Task: estimate the PBE result for a two-dimensional (2D) nanosheet of MoSeTe (remark: doubtful).
Answer: electron affinity 3.5 eV

Q: What does PBEsol give for InSc2YN4(100) surface (#119) (11.5 Å thick)?
A: The electron affinity is 2.8 eV.

In experiments on ZnO (P63mc), the electron affinity is 4.3 eV (n-type).
Task: estimate the PBEsol result for rock-salt ZnO(001) surface (4.3 Å thick).
Answer: electron affinity 4.5 eV

Q: What does PBEsol give for LuNaS2(11-20) surface (#166) (7.7 Å thick)?
A: The electron affinity is 2.6 eV.

Q: What does rev-vdW-DF2 give for ZnCd2S2Se(100) surface (#119) (8.1 Å thick)?
A: The electron affinity is 4.3 eV.

Q: What does HSE06@PBE give for a film, in (001) orientation, of SiO2 (thickness ~7 Å, Se replacing the outermost O atoms)?
A: The electron affinity is 3.6 eV.

Q: What does r2SCAN+rVV10+SOC give for InI(010) surface (#63) (12.5 Å thick)?
A: The electron affinity is 3.1 eV.

Task: estimate the MS2 result for a sheet of GeBiSbTe4 (R3m) (1 layer) (remark: doubtful).
Answer: electron affinity 4.2 eV

Q: What does LDA give for the (010) surface of AgCuS (Cmcm) (6.7 Å film)?
A: The electron affinity is 4.7 eV.

Q: What does PBE give for Pb5SSe4(010) surface (#71) (6.2 Å thick)?
A: The electron affinity is 3.2 eV.

Q: What does PBE+D3(BJ) give for a two-dimensional (2D) nanosheet of InBiSe3 (#11) (1-layer-thick film)?
A: The electron affinity is 5.1 eV.

Q: What does PBE+D3(BJ) give for CsCl-type CsBr(110) surface (9.0 Å thick)?
A: The electron affinity is 1.1 eV.

Task: estimate the PBEsol result for a film, in (110) orientation, of ZnS (thickness ~10 Å, Se replacing the outermost S atoms).
Answer: electron affinity 3.6 eV

Q: What does PBE give for a two-dimensional (2D) nanosheet of Mo4Se3STe4 (remark: doubtful)?
A: The electron affinity is 3.5 eV.

Q: What does r2SCAN+D3(BJ) give for a two-dimensional (2D) nanosheet of CdCl2 (#166) (3-layer stack)?
A: The electron affinity is 4.0 eV.

Q: What does HSE03 give for the point defect V_S× in a sheet of GeS (32-atom supercell)?
A: The electron affinity is 3.7 eV.